First-principles data

* wurtzite aluminium nitride, Al-site Ca complexed with Al-site Ti, charge -1, spin 1/2, about Cs symmetry, nucleus: Ti with 4 N at 1.90 to 2.05 Å, part of the defect and with the most spin: PBEsol on HSE06 geometries (remark: transition-metal guests' couplings missed their lab check; the orbital term is left out, and may be large) axial ⁴⁷Ti hyperfine coupling b (A∥ = a + 2b) 13.6 MHz
* hafnium(IV) oxide (space group Pca21, no. 29), Hf-site Ti complexed with the H interstitial, charge -3, spin 1, about C1 symmetry, nucleus: Ti with 7 O at 2.18 to 2.41 Å, part of the defect and with the most spin: r²SCAN on HSE06 geometries (remark: transition-metal guests' couplings missed their lab check; the electron may be partly the host's own; the orbital term is left out, and may be large; in a test radical the isotropic part was over 25% off the all-electron value) axial ⁴⁷Ti hyperfine coupling b (A∥ = a + 2b) -1.79 MHz